DFT results

1. Y2ScC [C2/c]: r2SCAN-L (remark: doubtful: it includes the strain energy of another functional's geometry) ΔH_mix relative to Y3C (Immm) and Sc3C (Immm) 32.68 meV per atom